Simulation summary

## Ge(100)-(2×1), with one Br on each dimer atom, etch step (*Ge)2GeBr2 + HBr(g) → (*Ge)GeBr3 + *GeH (HBr breaking the Ge-Ge back bond; once the site has reacted with 1 HBr), 1.28 nm² cell
HSE06-D3(BJ)//r2SCAN+rVV10 with a ωB97M-V cluster correction results
remark: r2SCAN+rVV10 missed its lab check on barriers; a higher saddle may lie on the way; includes the strain of a crowded layer
forward barrier from the adsorbed state: 2.01 eV
transition-state energy relative to the separated reactants: 1.76 eV
E_a,rev: 1.97 eV
largest energy rise from any state to a later one on the reaction profile (overall barrier): 2.01 eV

## Co_2 on a bare (110)-oriented rutile TiO2 substrate, lowest-lying isomer found, unreacted with the support
r2SCAN+rVV10 results
remark: this method missed its lab check; an atom lies within the surface; the lowest form lies wholly beneath the top layer; depends on the slab's thickness; the reference is hcp Co, though this method puts fcc lower
energy per metal atom referenced to the bulk phase of the metal: 1.64 eV

## O3PbZr (Pbam, No. 55), Fe-for-Pb substitution (FePb), at the 4g position with 4 O nearest neighbors at 2.50 Å on average
r2SCAN with HSE06 band edges results
remark: less sure for a partly filled d or f shell; a charge may not be stable; the host's gap is unsure; this method missed its lab check
E(2-/4-) - E_VBM: 3.82 eV
E_CBM - E(2-/4-): 0.03 eV

## HfO2(-111) (monoclinic, clean surface), surface O atom (bonded to 2 Hf, and to Mg of the adsorbate; level with the adsorbate-free surface's top heavy atom) beside intact adsorbed MgCp2, θ = 0.76 nm⁻²
r2SCAN on r2SCAN+rVV10 geometries results
remark: partly dissociated, with a bond stretched by over 18%
net Bader charge of the oxygen atom in the ground state: -1.35 e
final-state Bader charge of O, including the core-hole charge: -0.80 e

## protonolysis reaction RuHF4(g) + H2(g) → RuH2F3(g) + HF(g)
PBE0-D3(BJ)//ωB97X-D3(BJ) results
remark: the same calculation in ωB97M-V missed its lab check on activation energies; a lower saddle may exist; one step's saddle wasn't found in DFT
quartet-path TS enthalpy at 298 K, elementary step 1 of 2, from separated reactants: 144.8 kJ/mol

## thermal ALD of Mo on Mo(111) from MoO2Br2, then HCOOH, doses: 10 Pa for 2 s then 100 Pa for 10 s, with 5 s purges
a mean-field microkinetic model on r2SCAN+rVV10//rev-vdW-DF2 (worse than guessing on published processes) results
remark: this model missed its lab check; a real surface may go on oxidising; no growth of Mo, with solid MoO2 favoured; that may be false, as this functional puts deposition too far uphill
net Mo atom uptake per ALD cycle at 100 °C: 0.00 atoms/nm²
net Mo atom uptake per ALD cycle at 200 °C: 0.00 atoms/nm²
net Mo atom uptake per ALD cycle at 300 °C: 0.12 atoms/nm²
net Mo atom uptake per ALD cycle at 400 °C: 0.00 atoms/nm²

## (110)-oriented MgF2 surface, ligand transfer F* + SnCl4 → Cl* + SnFCl3, which hands Cl to a top Mg atom (originally bonded to 5 F), surface unit cell of 1.58 nm²
HSE06-D3(BJ)//r2SCAN+rVV10 results
remark: not checked against measurements
binding energy of the reactant on the surface before reaction (negative if bound): -1.29 eV
energy of the adsorbed products relative to the separated reactants, before desorption: -0.89 eV
energy of the separated products relative to the separated reactants, in the most stable surface configuration found: 1.15 eV

## Re (P6_3/mmc, No. 194), free-standing (0001) nanofilm (thickness 1.34 nm), 6-layer slab at 300 K, current in the [1-100] direction
r2SCAN results
remark: not checked against measurements
ballistic-limit G/W (chemical potential shift Δμ = -0.2 eV): 24.5 G₀/nm
ballistic-limit G/W (chemical potential shift Δμ = -0.1 eV): 22.1 G₀/nm
ballistic-limit G/W (chemical potential shift Δμ = +0.1 eV): 18.3 G₀/nm
ballistic-limit G/W (chemical potential shift Δμ = +0.2 eV): 16.4 G₀/nm